Computed values

| formula | symmetry | functional | density [g/cm³] | mean distance to the nearest neighbour [Å] | lattice constant a [Å] | lattice constant c [Å] | mean distance from the Pb site to its first shell of neighbours [Å] |
|---|---|---|---|---|---|---|---|
| trigonal PbSiCSn | P3m1 | GGA-PBE | 7.158 | 2.399 | 3.320 | 17.79 | 3.188 |